Simulation summary

Formula	Space group	Case	Functional	Mean IS (vs. metallic Ir) [mm/s]
CrRuIr6	P4/mmm, tetragonal	193Ir Mössbauer resonance	r2SCAN meta-GGA	0.50
Mg2HfIr3	Cmmm	193Ir Mössbauer spectrum	r2SCAN meta-GGA	0.25
Y2Ir5Zn5	Pmmm, orthorhombic	193Ir Mössbauer resonance	r2SCAN meta-GGA	0.21
SrY2Ir9	R-3m, rhombohedral	193Ir Mössbauer resonance	r2SCAN meta-GGA	0.91
ZrIrGa	P-62m, hexagonal	193Ir Mössbauer resonance	r2SCAN meta-GGA	1.22
La2Ir4ZnP3	P-4m2, tetragonal	193Ir Mössbauer resonance	r2SCAN meta-GGA	-0.16
Ca2Ir2ZnGa3	Cm	193Ir Mössbauer spectrum	r2SCAN meta-GGA	0.83
FeRh2Ir5	I4/mmm, tetragonal	193Ir Mössbauer resonance	r2SCAN meta-GGA	0.41
Zr2Ir5Ga	Pbam, orthorhombic	193Ir Mössbauer resonance	r2SCAN meta-GGA	0.29
CaIr2AlSi	P4/nmm, tetragonal	193Ir Mössbauer resonance	r2SCAN meta-GGA	0.92
Ba2Ir3Al9	C2/c, monoclinic	193Ir Mössbauer resonance	r2SCAN meta-GGA	0.34
Zr2Ir12Si7	P-3	193Ir Mössbauer spectrum	r2SCAN meta-GGA	-0.35
YIrBi	P-62m, hexagonal	193Ir Mössbauer resonance	r2SCAN meta-GGA	-0.03
Zr2MnCoIr2Al2	P-4m2	193Ir Mössbauer spectrum	r2SCAN meta-GGA	0.97
SrCaIr2	Amm2, orthorhombic	193Ir Mössbauer resonance	r2SCAN meta-GGA	2.66
MgTa2Ir3Sb3	Cc	193Ir Mössbauer spectrum	r2SCAN meta-GGA	0.50
Mg2Ir5AlP2	P4/mbm, tetragonal	193Ir Mössbauer resonance	r2SCAN meta-GGA	-0.48
La2Ir4AlSi3	P-4m2, tetragonal	193Ir Mössbauer resonance	r2SCAN meta-GGA	0.69
Sc5Ir3	C2/m	193Ir Mössbauer spectrum	r2SCAN meta-GGA	2.41
Cr2CoIr8	C2/m, monoclinic	193Ir Mössbauer resonance	r2SCAN meta-GGA	0.52
Ti2NiIr9	P4/mmm	193Ir Mössbauer spectrum	r2SCAN meta-GGA	0.60
MgIr2Zn3Ge2	P3m1, trigonal	193Ir Mössbauer resonance	r2SCAN meta-GGA	0.22
MgIr7	Fm-3m, cubic	193Ir Mössbauer resonance	r2SCAN meta-GGA	0.21
Ni5Ir3	P4/mmm	193Ir Mössbauer spectrum	r2SCAN meta-GGA	0.34